Calculated properties

When MoO2Cl2 adsorbed on Si(110), with one H on each top Si atom (coverage 0.80 per nm², reacted: MoO2HCl2 (with H from the surface, on Si)) is calculated with ωB97M-V//r2SCAN+rVV10 (remark: not checked against measurements; other products may be lower), the energy of reactive adsorption from the gas phase, negative for exothermic adsorption is -0.63 eV.
When H2O2 adsorbed at the bare (-111) face of monoclinic ZrO2 (coverage 0.75 per nm², reacted: split into O2H (on Zr) and H (on O), 1 O-H bond opened) is calculated with r2SCAN+rVV10 (remark: other products may be lower), the energy of reactive adsorption from the gas phase, negative for exothermic adsorption is -2.20 eV.
We ran HSE06-D3//r2SCAN+rVV10 on F2 on clean α-Al2O3(0001) (coverage 0.73 per nm², reacted: split into 2 × F (on Al), 1 F-F bond opened) (remark: not checked against measurements; the gap nearly closes, so it's sensitive to the cell and method) and found that its energy of reactive adsorption from the gas phase, negative for exothermic adsorption is -4.16 eV.
When Cu(111) with adsorbed GeI4 and no other surface species or termination layer (coverage 1.14 per nm², reacted: split into GeI (on Cu) and 3 × I (on Cu), 3 Ge-I bonds opened) is calculated with rev-vdW-DF2 (remark: the same calculation in r2SCAN+rVV10 missed its lab check), the energy of reactive adsorption from the gas phase, negative for exothermic adsorption is -4.67 eV.
We ran RPBE on adsorbed HCl on the distorted bare c-TaN(100) surface (coverage 0.65 per nm², reacted: split into Cl (on Ta) and H (on Ta), 1 Cl-H bond opened) (remark: the same calculation in r2SCAN+rVV10 missed its lab check; the thin slab distorts; the surface is metastable, as it has a lower form) and found that its energy of reactive adsorption from the gas phase, negative for exothermic adsorption is -2.12 eV.
When XeF2 adsorbed on Ge(100)-(2×1), with one Cl on each dimer atom (coverage 0.78 per nm², reacted: split into Xe (unbound) and 2 × F (on Ge), 2 Xe-F bonds opened) is calculated with r2SCAN+rVV10 (remark: not checked against measurements; other products may be lower), the energy of reactive adsorption from the gas phase, negative for exothermic adsorption is -5.19 eV.
When CH2 adsorbed on α-cristobalite SiO2(101) with 4.9 single silanols per nm² (coverage 0.61 per nm², reacted: CH3 (with H from the surface, on O)) is calculated with HSE06-D3//r2SCAN+rVV10 (remark: the same calculation in r2SCAN+rVV10 missed its lab check; other products may be lower), the energy of reactive adsorption from the gas phase, negative for exothermic adsorption is -3.96 eV.
We ran rev-vdW-DF2 on Sn(NMe2)4 adsorbed on bare Ir(111) (coverage 0.98 per nm², reacted: split into SnC6H18N3 (on Ir) and C2H6N (on Ir), 1 Sn-N bond opened) (remark: the same calculation in r2SCAN+rVV10 missed its lab check; other products may be lower) and found that its energy of reactive adsorption from the gas phase, negative for exothermic adsorption is -4.09 eV.
We ran HSE06-D3//r2SCAN+rVV10 on WF6 adsorbed on aminated monoclinic HfO2(001), with 3.8 bridging NH2 and 3.8 bridging OH per nm² (coverage 0.95 per nm², reacted: split into WNH2F5 (with NH2 from the surface, on Hf and O) and F (on Hf), 1 W-F bond opened) (remark: not checked against measurements; the surface is metastable, as it has a lower form; other products may be lower) and found that its energy of reactive adsorption from the gas phase, negative for exothermic adsorption is -1.95 eV.
When HCl on GaN(0001), top Ga atoms three-quarters NH2-terminated and one-quarter NH3-terminated (coverage 0.95 per nm², reacted: split into Cl (unbound) and H (on N), 1 Cl-H bond opened) is calculated with r2SCAN+rVV10 (remark: not checked against measurements; the slab has an unscreened polarization field; other products may be lower), the energy of reactive adsorption from the gas phase, negative for exothermic adsorption is -1.18 eV.
When SiCl4 on hydroxylated bixbyite Y2O3(111) with 3.1 bridging OH per nm² (coverage 0.52 per nm², reacted: split into SiCl3 (on O and Y) and Cl (on Y), 1 Si-Cl bond opened) is calculated with rev-vdW-DF2//r2SCAN+rVV10 (remark: not checked against measurements; other products may be lower), the energy of reactive adsorption from the gas phase, negative for exothermic adsorption is -3.70 eV.
We ran rev-vdW-DF2 on RuCp2 adsorbed on bare Ti(0001) (coverage 0.84 per nm², reacted: split into RuC10H8 (on Ti) and 2 × H (on Ti), 1 Ru-C and 2 C-H bonds opened) (remark: the same calculation in r2SCAN+rVV10 missed its lab check; the program warned about an electronic state; other products may be lower) and found that its energy of reactive adsorption from the gas phase, negative for exothermic adsorption is -6.06 eV.